DFT results

Compound, Space group, Method, εs
CaAu2(SO4)4, "C2/m, monoclinic", r2SCAN, 6
Sc2CrVO6, R3, PBEsol+U, 17
ZnC2S2O6F6, R-3, r2SCAN and r2SCAN+rVV10, 4
La3AgO6, "P2/m, monoclinic", r2SCAN, 19
CaFeSn(PO4)3, "R3c, rhombohedral", r2SCAN+U and HSE06, 8
MnSO4, Cmcm, r2SCAN+U and HSE06, 8
SbN2F5, "Immm, orthorhombic", r2SCAN and r2SCAN+rVV10, 4
chalcopyrite-type CuPN2, -, r2SCAN, 10